When WRu7 in P-6m2 is calculated with r²SCAN, the E_f is 0.0 eV per atom.